Pb(N₃)Br [Pnma] by r2SCAN+rVV10 => total magnetic moment per atom 0.00 μ_B/atom
wurtz-stannite Cu₂CdSiS₄ by r2SCAN meta-GGA => electron band mass 0.24 m₀
NaCl-type YbS by PBEsol, quasi-harmonic to first order => αL (directional mean, 300 K, PBEsol) 13.5 ppm/°C, linear thermal expansivity α averaged from 300 K to 1000 K using the PBEsol functional 14.2 ppm/°C, thermodynamic Gruneisen parameter γth from PBEsol at T = 300 K 1.48, (∂P/∂T)_V at 300 K from PBEsol 2.84 MPa/K
V3BN [Cmcm] by r2SCAN meta-GGA => calculated bandgap 0.00 eV
Cs4Te2Se3S [Pc] by r2SCAN+rVV10 => total magnetic moment per atom 0.00 μ_B/atom
KAuS₂ [C2/m] by r2SCAN+rVV10 => formation energy from the elements -0.63 eV/atom
Pt5CdSb [P4/mmm] by PBEsol with the coupling to phonons => Sommerfeld coefficient 8.75 mJ/(mol K²)
TlNdS₂ [Fd3̄m] by DFT (PBEsol) => f-electron excitation energy to the unoccupied bands in the Hubbard-I approximation 6.0 eV
ThCo₂Be₂ [I4/mmm] by r2SCAN meta-GGA => phonon-limited resistivity at 300 K along the most conductive direction (r2SCAN) 11.31 μΩ·cm, resistivity ratio of the least conductive to the most conductive direction at the r2SCAN level 3.29, phonon-limited resistivity at 77 K from the Ziman formula (r2SCAN) 3.34 μΩ·cm, phonon-limited temperature coefficient of resistivity α (r2SCAN, 300 K) 0.381 % per K, τ_Drude (300 K, r2SCAN) 13.1 fs, unscreened plasma frequency ωp from the r²SCAN functional 4.21 eV
defect chalcopyrite CdAl₂S₄ [I4̄] by r2SCAN meta-GGA => high-frequency dielectric constant 4.65, lowest zone-center optical phonon frequency 91 cm⁻¹, highest optical phonon frequency for q → 0 including the nonanalytic term 501 cm⁻¹, mean wavenumber of the polar vibrational modes 157 cm⁻¹
K₂LiTlF₆ [I4/m] by r2SCAN meta-GGA => cell volume per atom 14.5 Å³ per atom
RbTi2O2F5 [Pmm2] by an independent-particle absorption spectrum (r2SCAN, shifted to HSE06's gap) => Δn(589 nm) 0.390, RI at 589 nm 1.70, calculated offset of the absorption edge above Eg 0.49 eV